Sn4Zn4SeSTe6 (space group No. 2)
functional: HSE
calculated bandgap: 0.00 eV